PBEsol gives Au5K3Pb (No. 74) (after r2SCAN structural relaxation, unit cell with a < c < b) a ballistic conductance per area (across the (001) plane) of 0.134 ×10¹⁵ S/m², a ballistic conductance per area (across the (100) plane) of 0.229 ×10¹⁵ S/m², a ballistic conductance per area (across the (010) plane) of 0.113 ×10¹⁵ S/m², a ballistic conductance per area (across the (110) plane) of 0.225 ×10¹⁵ S/m², a ballistic conductance per area (across the (101) plane) of 0.209 ×10¹⁵ S/m² and a ballistic conductance per area (across the (011) plane) of 0.131 ×10¹⁵ S/m². r2SCAN + SOC gives Ni2P4Sr (No. 70) (relaxed using the r2SCAN functional, a the shortest axis and c the longest) a ballistic conductance per area (across the (111) plane) of 0.302 ×10¹⁵ S/m².